First-principles data

compound  symmetry  system  theory  result
tetragonal NbTiPb2O6  P4/mmm, no. 123  at 5 GPa  PBEsol  lattice constant a 3.952 Å; lattice constant c 7.894 Å; density 8.771 g/cm³; mean distance to the nearest neighbour 2.113 Å; shortest distance from O to its first shell of neighbours 1.953 Å; longest distance from O to its first shell of neighbours 1.994 Å
trigonal Sn4SiGe3  P3m1, no. 156  +3% (0001) biaxial strain  PBEsol  lattice constant a 4.424 Å; lattice constant c 13.85 Å; density 5.097 g/cm³; mean distance to the nearest neighbour 2.647 Å; shortest distance from Sn to its first shell of neighbours 2.600 Å; longest distance from Sn to its first shell of neighbours 2.686 Å